| compound | system | theory | remark | TDE for any surviving defect [eV] | threshold displacement energy for Frenkel pair formation (not necessarily involving the struck atom) [eV] |
|---|---|---|---|---|---|
| AlF3 (aluminum fluoride) | recoiling F atom, α-AlF3, 2 Al neighbours, 176-atom supercell at 0 K, PKA direction [0.86 0.14 -1 0.32], 29° from the closest bond direction, impact parameter 0.9 Å with the Al atom 1.6 Å ahead | r2SCAN molecular dynamics | not checked against measurements | 28.4 | 28.4 |
| Si2N2O (disilicon dinitride oxide) | recoiling O atom, sinoite-type, a > b > c, coordinated by 2 Si, 200-atom cell, T = 0 K, initial velocity along [-0.18 0.26 1], 61° from a bond vector toward a neighbor, aimed to miss the N atom 2.5 Å ahead by 1.3 Å | r2SCAN molecular dynamics | this method missed its lab check in oxides | 18.0 | 18.0 |